Computed values

β-Si3N4(0001) with 6.0 NH2 and 6.0 NH per nm², band of the torsion of NH2 bonded to N (mixed with the skeletal bend at Mo bonded to four F and two N; one mode per cell) at the reacting site after the step N-MoF5* + N2H4 → N-MoF4(NHNH2)* + HF (earlier: MoF6 binds at N-H and loses F as HF; one surface proton had also moved), 1.5 nm² cell by r²SCAN+rVV10 (remark: such values missed their lab check in r2SCAN+rVV10; the product may have lower forms; less sure, as it couples to atoms that were held) => vibrational frequency in the harmonic approximation 310 cm^-1
amorphous Al2O3 with 7.2×10¹⁴ OH/cm², reaction [C2H3O2]* + Mo(cht)(CO)3 → [C2H3O2]Mo(cht)(CO)2* + CO (Mo(cht)(CO)3 = tricarbonyl(cycloheptatriene)molybdenum) at a full inhibitor layer of acetic acid (bound by AcOH + OH* → C2H3O2* + H2O; 5.4 per nm²), less one molecule per cell,, 1.11 nm² supercell, gas pressure 10 Pa by transition-state theory on rev-vdW-DF2//r²SCAN+rVV10 (remark: not checked against measurements; from a constrained structure, not a true saddle; one patch of a glass that a learned potential made; the reference layer relaxed to a lower form; the slab has a lower form; with estimated vibrations) => E_a(from adsorbed state, 250 °C) in the Arrhenius rate law 1.75 eV, base-10 logarithm of the unimolecular rate constant from the adsorbed state in s⁻¹ at 250 °C -5.0, log10 of the rate constant of the reverse reaction in s⁻¹ at 250 °C 6.9, log10 γ (γ = reaction probability per collision) at 250 °C -17.0
hydroxylated m-HfO2(-111), OH_t = 2.3 nm⁻² and OH_br = 2.3 nm⁻² (t = terminal, br = bridging), reaction O-MoCl4* + H2O → O-MoCl3(OH)* + HCl (co-reactant's ligand exchange; following O-H* + MoCl5 → O-MoCl4* + HCl; the grafted Mo is bonded to two O of the surface), 1.31 nm² supercell by rev-vdW-DF2//r²SCAN+rVV10 (remark: r2SCAN+rVV10 missed its lab check on barriers; a higher saddle may lie on the way; the barrier may be largely the molecule's release from another site) => E_a (relative to the adsorbed state) 1.90 eV, transition state energy with respect to the isolated reactants 0.63 eV, activation energy of the reverse reaction starting from the adsorbed products 0.49 eV
Pt (Fm-3m, cubic), Pt-site Ag at the energy barrier top for 1/6[11-2] shear on (111) by RPBE on r²SCAN geometries (remark: not checked against measurements) => ΔE_seg (site adjacent to the fault plane, nearest position, negative = segregation favored) -0.066 eV
Ti at the coincidence interface of Cu(111) with N-terminated TiN(111), one solute atom per 0.66 nm², matched at 4:3 surface cells, rotated by 30°, TiN strained by -2.4% and -2.4% by RPBE (remark: the same calculation in r2SCAN missed its lab check; an idealized interface, with no sites tried inside the TiN; the two sides sheared, so it depends on the coverage) => Rice-Wang change in work of separation per solute atom, solute on the TiN fracture surface (negative if embrittling) -0.77 eV
low-density non-crystalline InGaZnO4 (mass density 5.53 g/cm³), In atom (neighbours O at 2.04, 2.06, 2.18, 2.29 and 2.56 Å; nearest metal Zn at 3.03 Å; 2.84 Å from the defect) at an O vacancy holding one H (charge 0; as H on metal; the missing O was bonded to 3 In and 1 Ga; nearest metals Ga at 1.9 Å, In at 2.3 Å, In at 2.5 Å, In at 2.8 Å and In at 2.9 Å) by LAK on r²SCAN geometries (remark: not checked against measurements; a learned potential made the glass; the isotropic part lacks core polarization; this form is never the stable one in HSE06) => isotropic ¹¹⁵In HFCC -10.3 MHz, principal value of A(¹¹⁵In) with the smallest magnitude 6.9 MHz, intermediate-magnitude principal value of the ¹¹⁵In hyperfine tensor -17.2 MHz, principal hyperfine parameter A_ii of ¹¹⁵In (largest in magnitude) -20.5 MHz
Kr–Ag pair (neutral atoms, isolated), lowest-energy electronic solution found, vs. two non-interacting atoms by scalar-relativistic Hartree-Fock (remark: not checked against measurements) => pair potential V(r) at r = 0.7 Å 843.3 eV, pair potential V(r) at r = 0.8 Å 520.7 eV, pair potential V(r) at r = 0.9 Å 319.6 eV, pair potential V(r) at r = 1 Å 198.2 eV, pair potential V(r) at r = 1.1 Å 126.0 eV, pair potential V(r) at r = 1.2 Å 82.20 eV
monoclinic (P21/c) ZrO2 with Sr on 9.38% of the cation sites and compensating vacancies on 4.69% of the O sites, stress-free, one quasi-random Zr29Sr3O61 cell by LDA (remark: not checked against measurements) => pseudocubic short-axis length 5.147 angstrom, length of the middle pseudocubic axis 5.178 angstrom, long-axis lattice parameter of the pseudocubic cell 5.297 angstrom
unsupported (10-10) nanosheet of 6 cation layers taken from the wurtzite polymorph of AlN (P6_3mc), ε_∥ = +2% (biaxial), no surface passivation by r²SCAN+rVV10 (remark: not checked against measurements; the k-mesh can miss a band edge) => ionisation energy I (mean of top and bottom faces) 5.89 eV, electron affinity E_vac − E_C (avg. of both sides) 2.36 eV, calculated bandgap energy (counting any surface states) 3.53 eV
clean (010) face of orthorhombic NiSi (Pnma, shortest axis b), intact adsorbed NH2, θ = 0.89 nm⁻² by r²SCAN on r²SCAN+rVV10 geometries (remark: the thin slab distorts; the surface is metastable, as it has a lower form) => WF after adsorption 4.43 eV
the gas-phase dissociative ionization e⁻ + TiEtCl3 → TiEtCl2 + Cl⁺ + 2 e⁻ by PBE0-D3(BJ)//ωB97X-D3(BJ) (remark: not checked against measurements) => thermodynamic threshold energy at 0 K 17.15 eV
stack of HfO2/SiO2 on Si0.75Ge0.25(001) strained to Si, interface 3, the second interface of SiO2 with HfO2 by HSE06 (remark: one small model of the interface; the alloy is an ordered stand-in; this method missed its lab check) => E_V(a-SiO2) − E_V(a-HfO2) -0.65 eV, CB offset for electrons in a-SiO2 at the a-HfO2 barrier, E_C(a-HfO2) − E_C(a-SiO2) -1.27 eV
N on O's site in amorphous In-Ga-Zn oxide (In:Ga:Zn = 3:1:2), charge -1, as a nitride ion, with N bonded to Ga at 1.84 Å, Zn at 1.93 Å, Zn at 1.98 Å, In at 2.06 Å by r2SCAN (remark: a learned potential made the glass) => highest harmonic frequency from a partial Hessian of the defect atoms only 727 cm^-1, net atomic charge of that N from Bader analysis -1.55 e
gas-phase reaction MoO2Cl2 → MoO2Cl + Cl by a collision-limit estimate on PBE0-D3(BJ) with Lindemann falloff (remark: not checked against measurements) => log10(k_max / s⁻¹) at 300 °C in 100 Pa N2, with k_max an upper bound on the rate constant -21.3
amorphous oxide with a metal composition of In:Ga:Zn = 3:2:1, O atom (bonded to 2 In and 2 Ga at 1.88 to 2.24 Å), quenched sample no. 2, free of defects by LAK on r²SCAN geometries (remark: such values missed their lab check; a learned potential made the glass; the sign means little, as η is near 1) => ¹⁷O C_Q 2.74 MHz
methylated amorphous SiO2 (a model of SiOCH), with 2.8 Si-CH3 and 1.4 OH per nm², reaction [C8H17O3P]H* + Ru(EtCp)2 → [C8H17O3P]Ru(EtCp)* + EtCpH (Ru(EtCp)2 = bis(ethylcyclopentadienyl)ruthenium) at a full inhibitor layer of octylphosphonic acid (bound by OctPO3H2 + OH* → PC8H18O3* + H2O; 0.7 per nm²), 1.45 nm² cell, gas at 10 Pa by transition-state theory on HSE06-D3(BJ)//r²SCAN+rVV10 (remark: not checked against measurements; an unconfirmed saddle; one patch of a glass that a learned potential made; the slab may have a lower form; with estimated vibrations) => E_a(from adsorbed state, 250 °C) in the Arrhenius rate law 2.22 eV, base-10 logarithm of the unimolecular rate constant from the adsorbed state in s⁻¹ at 250 °C -8.2, log10 of the rate constant of the reverse reaction in s⁻¹ at 250 °C 5.6, log10(r_fwd / s⁻¹) per site at 250 °C, reverse reaction neglected -13.6
NH2 on Se's site in free-standing monolayer 2H-MoSe2 by dielectric-dependent range-separated hybrid r²SCAN => stable charge state, max. 1 e, most negative thermodynamically stable charge -1 e
the reaction Ru(acac)* + H* → Ru* + Hacac* on Ru(10-15), Hacac: acetylacetone (enol), acac: acetylacetonate by r²SCAN+rVV10//rev-vdW-DF2 (remark: the same calculation in rev-vdW-DF2 missed its lab check; the saddle is only one stage's, and another may be higher; DFT didn't follow the whole path) => transition-state energy relative to the separately adsorbed reactants 1.97 eV
amorphous MoO3 with an OH density of 4.1 nm⁻², as a model of native Mo oxide, reaction Ru(tmm)(CO)3 → Ru(tmm)(CO)2* + CO (Ru(tmm)(CO)3 = tricarbonyl(trimethylenemethane)ruthenium) at a full inhibitor layer of 3-hexyne (bound by hexyne + H* → C6H11*; 2.7 per nm²), less one molecule per cell,, surface cell area 1.46 nm² by rev-vdW-DF2//r²SCAN+rVV10 (remark: not checked against measurements; an unconfirmed saddle; one patch of a glass that a learned potential made) => TS energy relative to separated reactants 1.38 eV, activation energy E_a referenced to the adsorbed state 2.09 eV, ΔE‡ shift of the TS level by the inhibitor (inhibited − uninhibited, best site on each) 0.16 eV
Si(001)-(2×1)-H surface, one P atom located just below the surface reaction site, reaction SiH4(g) + H* → SiH3* + H2(g) (exchange with a surface group; the molecule's Si atom gives one of its own H atoms to the leaving group, and takes the surface's) at a surface Si atom, 2.36 nm² supercell by transition-state theory on rev-vdW-DF2//r²SCAN+rVV10 (remark: not checked against measurements) => base-10 logarithm of the per-site rate (s⁻¹, per free site) of barrier crossing from the gas at 1 Torr and 400 °C -10.1, base-10 logarithm of the per-site rate (s⁻¹, per free site) of barrier crossing from the gas at 1 Torr and 600 °C -6.3, base-10 logarithm of the per-site rate (s⁻¹, per free site) of barrier crossing from the gas at 1 Torr and 800 °C -4.0, base-10 logarithm of the per-site rate (s⁻¹, per free site) of barrier crossing from the gas at 1 Torr and 1000 °C -2.3
gaseous Zr(NMe2)2, name: bis(dimethylamido)zirconium by ωB97M-V//ωB97X-D3(BJ) (remark: not checked against measurements) => vertical detachment energy (VDE) of the anion 0.54 eV
short-circuited metal-insulator-metal stack of hexagonal wurtzite AlN(0001) with MoO2-terminated SrMoO3(001) on both sides, 8 cation planes thick, cubic perovskite SrMoO3 strained to fit the film, single domain by PBEsol with a finer k-mesh on r²SCAN+rVV10 geometries (remark: the same calculation in HSE06 missed its lab check; an electrode reconstructed; an interface reacted; sensitive to spin) => Φ_n (P pointing away from the interface) 3.04 eV, electron barrier height for polarization directed toward the interface 1.86 eV, p-type Schottky barrier with polarisation pointing away from the interface 1.14 eV, hole barrier height for polarization directed toward the interface 2.33 eV
sublimation Al2(StBu)6(s) → Al2(StBu)6(g), molecular crystal, space group P-1, 1 formula unit per primitive cell, an ordered model of a disordered crystal by r²SCAN-D4//rev-vdW-DF2 (remark: the same calculation in rev-vdW-DF2 missed its lab check on differences between like compounds) => static sublimation energy without vibrational contributions 154.2 kJ mol⁻¹, estimated sublimation enthalpy ΔH_sub at 298 K (static ΔE_sub − 2RT) 149.2 kJ mol⁻¹, DFT-D4 dispersion term in the electronic sublimation energy 112.2 kJ mol⁻¹
the gas-phase dissociative ionization e⁻ + Co(CO)3(NO) → Co(CO)2(NO)⁺ + CO + 2 e⁻ by PBE0-D3(BJ)//ωB97X-D3(BJ) (remark: not checked against measurements) => thermodynamic threshold energy at 0 K 9.02 eV